Computed values

HSE06 hybrid DFT gives AlIn2N4Y [Pm] a V/N of 14.6 Å^3/atom.